DFT (PBEsol) run on PtZrF₆ (R3̄) (remark: doubtful) finished: volume = 17.0 A^3/atom
r2SCAN meta-GGA run on PdInSn (P6₃mc) finished: heat of formation = -0.31 eV/atom
HSE06 hybrid DFT run on Y₆SbO₁₂ (R3̄) (remark: without LO-TO splitting) finished: highest optical phonon frequency at Γ = 702 cm⁻¹
HISS run on V₂CPb (P6₃/mmc) finished: theoretical E_g = 0.00 eV
r2SCAN meta-GGA run on Cd2InBiO6 (R3) finished: lowest zone-center optical phonon frequency (negative if imaginary) = 96.19 cm⁻¹
r2SCAN meta-GGA run on BeHgSi₂P₄ (I4̄) finished: heat of formation = -0.25 eV/atom
r2SCAN meta-GGA run on CdHgZn2S4 (R3m), -1.5% uniaxial strain along [11-20] finished: volume = 22.4 A^3/atom
r2SCAN meta-GGA run on Pb4CdSTe4 (R-3m) finished: hole eff. mass (directional harmonic avg.) = 0.262 m_0
PET-OMat-S (machine-learned potential) run on CuHfN2 (I41/amd) finished: heat of formation = -0.74 eV/atom
r2SCAN+rVV10 run on ScZn2SbS6 (R3) finished: volume = 19.8 A^3/atom
EAM (force field) run on PtAg₃ (P6₃/mmc) finished: B_0 = 136 GPa
HSE06 hybrid DFT run on ZrNbWPd (Immm), +2% [010] uniaxial strain finished: near-Fermi-level density of states (DOS, window half-width ≈ 0.2 eV) = 0.660 states/eV per atom, energy relative to the unstrained structure = 3.534 meV per atom, uniaxial stress σ (positive in tension) = 2.467 GPa
BEEF-vdW run on ZrFe₄Au (F4̄3m), -1.5% (001) biaxial strain finished: theoretical E_g = 0.00 eV
DFT (PBEsol) run on CrAu₃ (Pm3̄m) finished: B_0 = 158 GPa
r2SCAN-L run on AlFeB₂O₆ (R3̄) (remark: not the ground state; doubtful) finished: effective mass of electrons = 6.88 m_0
r2SCAN meta-GGA run on D022 TiAl₃ finished: near-Fermi-level density of states (DOS, window half-width ≈ 0.2 eV) = 0.413 states/eV per atom, average Fermi velocity = 4.949 10⁵ m/s
BEEF-vdW run on Ca4MgZnO6 (C2/m) finished: effective mass of electrons = 0.43 m_0
r2SCAN meta-GGA run on HfIr₂Cu (P4/mmm) finished: heat of formation = -0.64 eV/atom
PET-OMAD-S (machine-learned potential) run on CuHg₂AlSeS₃ (Cm) finished: S-wave velocity of the polycrystalline material = 1.832 km/s, Θ_D (elastic) = 218.5 K
HSE06 hybrid DFT run on BaAuAgSnGe (C2) (remark: without LO-TO splitting) finished: highest optical phonon frequency at Γ = 167 cm⁻¹
rev-vdW-DF2 run on Y2BiO2 (I4/mmm) finished: near-Fermi-level density of states (DOS, window half-width ≈ 0.2 eV) = 0.119 states/eV per atom
MACE-MPA-0 (machine-learned potential) run on Sr₂CaAl (P4/mmm) finished: Hill-averaged shear modulus G_H = 14.32 GPa, Young's modulus E in the Hill approximation = 35.21 GPa, elastic constant C11 = 42.43 GPa, elastic constant C12 = 9.18 GPa, elastic constant C13 = 16.14 GPa, elastic constant C33 = 28.69 GPa
DFT-LDA run on Ba₂Cu₃Ga (Pmm2) (remark: doubtful: it includes the strain energy of another functional's geometry) finished: heat of formation = -0.05 eV/atom
HSE06 hybrid DFT run on SrAg2Se2 (I4/mmm), on the lattice of SrAg2Te2 finished: theoretical direct gap E_g,dir = 1.052 eV
LDA (VWN) run on MgHfO₃ (R3̄) (remark: doubtful) finished: hole eff. mass (directional harmonic avg.) = 2.044 m_0
r2SCAN meta-GGA run on Zr₃NiO (Cmcm), +2% biaxial (001) strain at constant perpendicular cell length finished: near-Fermi-level density of states (DOS, window half-width ≈ 0.2 eV) = 0.703 states/eV per atom, energy relative to the unstrained structure = 14.64 meV per atom, average in-plane normal stress (+ tensile, − compressive) = 6.974 GPa
SOGGA11 run on W₂GaP (P4mm) finished: heat of formation = -0.08 eV/atom
PBEsol on HSE06 bands+SOC run on InAlP₂ (P4̄m2), +0.5% (110) biaxial strain finished: one-third of the trace of the electron mobility tensor at room temperature = 330.1 cm²/(V s), electron mobility at room temperature averaged over directions in the strained plane = 404.2 cm²/(V s), hole mobility μ_h at room temperature (averaged over directions) = 214.9 cm²/(V s), mean mobility of holes parallel to the strained plane at room temperature = 200.0 cm²/(V s), hole mobility μ_h normal to the plane of strain at room temperature = 244.6 cm²/(V s); vs measured: Al0.5In0.5P (alloy, F-43m): electron mobility = 400 cm²/(V s) (1e+17 carriers per cm³, 300 K, n-type, Se-doped)
r2SCAN meta-GGA run on Ba₂LaHfO₆ (C2/m) finished: cell length a = 10.65 Å, cell parameter along the b axis = 6.150 Å, unit-cell parameter c = 6.225 Å, ρ = 6.842 g/cc, average nearest-neighbour interatomic distance = 2.232 Å, conventional unit cell angle β = 125.0 degrees
PET-OMat-S (machine-learned potential) run on Hf4Pt3NiGe4 (R3m) finished: volume = 18.9 A^3/atom
r2SCAN meta-GGA run on Ru₅Ni (P4/mmm), in the Fe₅Ni lattice (remark: without LO-TO splitting) finished: highest optical phonon frequency at Γ = 296 cm⁻¹
HISS run on TaTiGe (P-62m) (remark: doubtful: the average over energy may be far from the value at the Fermi level itself, and can even change the other way) finished: near-Fermi-level density of states (DOS, window half-width ≈ 0.2 eV) = 0.410 states/eV per atom